{"compound": "FeNi2", "space_group": "I41/amd", "system": "(001) surface, 10.5 Å film", "method": "DFT-PBEsol", "net magnetic moment μ [μB per atom]": 1.4}
{"compound": "YAg2In", "system": "(110) film, about 10 Å thick, with Au for the outermost Ag", "method": "SCAN+rVV10", "density of electronic states g(E) within roughly 0.2 eV on either side of the Fermi level [states/eV per atom]": 0.435}
{"compound": "Au5Cu4Ge", "space_group": "P4/mmm", "system": "(101) surface, 6.1 Å film", "method": "DFT-PBEsol", "density of electronic states g(E) within roughly 0.2 eV on either side of the Fermi level [states/eV per atom]": 0.383}
{"compound": "Au4Ag4GaSn", "space_group": "C2", "method": "DFT-HSE06", "density of electronic states g(E) within roughly 0.4 eV on either side of the Fermi level [states/eV per atom]": 0.235, "enthalpy of mixing ΔH_mix from the C2/c end members Au2Ag2Ga and Au2Ag2Sn [meV per atom]": 5.948}
{"compound": "Ag2Al", "space_group": "P-62m", "system": "neutral Ag-on-Al antisite defect (Ag_{Al}) (site 2 of 2), 27-atom cell, Al-rich", "method": "PET-OMAD-S (machine-learned potential)", "E_f [eV]": 0.4}
{"compound": "CuGaSTe", "space_group": "Cc", "system": "(010) surface, 4.0 Å film", "method": "DFT-PBEsol", "ionization potential (IP) [eV]": 5.4}
{"compound": "FeCo6Ni5", "space_group": "Immm", "method": "DFT-r2SCAN", "remark": "without LO-TO splitting", "maximum zone-center phonon frequency (no LO-TO splitting) [cm⁻¹]": 281}
{"compound": "CaMg2AsSb", "space_group": "P3m1", "system": "(11-20) surface, 6.7 Å film", "method": "r2SCAN+rVV10", "remark": "doubtful: it includes the strain energy of another functional's geometry", "surface formation energy [J/m²]": 0.9}
{"compound": "MnRh5Se8", "space_group": "I-4m2", "system": "P substitutional on Se (P_{Se}) (next to 4 Rh), 1 in 16", "method": "DFT-r2SCAN", "density of electronic states g(E) within roughly 0.4 eV on either side of the Fermi level [states/eV per atom]": 0.440, "spin polarization ratio near the Fermi energy [%]": 9.31, "net μ_spin per cell [μ_B]": 7.378, "largest on-site spin moment [μ_B]": 4.131}
{"compound": "Cu9Al2Ge", "space_group": "P4/mmm", "method": "OFR2", "density of electronic states g(E) within roughly 0.4 eV on either side of the Fermi level [states/eV per atom]": 0.300}
{"compound": "Ca3InN3", "space_group": "P63/m", "system": "(0001) surface, 7.5 Å film", "method": "r2SCAN+SOC", "electron affinity (EA) [eV]": 2.9}
{"compound": "TaMo7", "space_group": "R-3m", "system": "(10-10) surface, 5.1 Å film", "method": "DFT-PBEsol", "work function [eV]": 4.2}
{"compound": "Cu5SnAs", "space_group": "P4/mmm", "system": "P substitutional on As (P_{As}), 1 in 4", "method": "DFT-PBEsol", "ΔE_sub [eV]": -0.5}
{"compound": "AgCu7", "space_group": "P4/mmm", "system": "(110) surface, 7.4 Å film", "method": "DFT-r2SCAN", "work function [eV]": 4.5}
{"compound": "AlSeAt", "space_group": "C2/m", "system": "neutral At vacancy, 36-atom cell", "method": "DFT (LDA)", "theoretical largest spacing between adjacent energy levels near the Fermi level [eV]": 0.609, "theoretical E_LUMO − E_HOMO [eV]": 0.609}
{"compound": "Ba6NiCu", "space_group": "P-31c", "method": "r2SCAN+rVV10", "ΔEf [eV atom⁻¹]": 0.1}
{"compound": "Ag3PSe4", "space_group": "Pmn21", "system": "Ge substituting for P, 1 in 4", "method": "r2SCAN+D3(BJ)", "theoretical largest spacing between adjacent energy levels near the Fermi level [eV]": 0.904, "theoretical E_LUMO − E_HOMO [eV]": 0.000}
{"compound": "MgLa3Al2", "space_group": "P4/mmm", "system": "Zn substitutional on Al (Zn_{Al}), 1 in 8", "method": "HISS", "density of electronic states g(E) within roughly 0.4 eV on either side of the Fermi level [states/eV per atom]": 0.546}
{"compound": "KNa2NiO2", "space_group": "I4/mmm", "method": "DFT (LDA)", "density of electronic states g(E) within roughly 0.4 eV on either side of the Fermi level [states/eV per atom]": 0.465, "spin polarization ratio near the Fermi energy [%]": -91.20, "largest on-site spin moment [μ_B]": 0.718}
{"compound": "FePdP", "space_group": "P4/nmm", "system": "(100) surface, 7.2 Å film", "method": "DFT (LDA)", "remark": "doubtful: it includes the strain energy of another functional's geometry", "surface formation energy [J/m²]": 2.3}
{"compound": "ordered GeSe0.5Te0.5", "space_group": "Pmc2_1", "system": "sheet, 1 layer", "method": "r2SCAN+rVV10", "cleavage energy [J/m²]": 0.4}
{"compound": "kyanite (Al2SiO5)", "space_group": "P-1", "system": "Ag substituting for Al (site 4 of 4), 1 in 8", "method": "DFT-r2SCAN", "net μ_spin per cell [μ_B]": 2, "largest on-site spin moment [μ_B]": 0.853}
{"compound": "LaGe2NbO8", "space_group": "I-4", "system": "neutral Ge vacancy (site 2 of 2), 60-atom cell", "method": "HSE12", "remark": "doubtful", "theoretical largest spacing between adjacent energy levels near the Fermi level [eV]": 2.784}
{"compound": "TiTe", "space_group": "I41md", "system": "neutral Te vacancy, 36-atom cell, Ti-rich", "method": "DFT-PBEsol", "E_f [eV]": 2.5}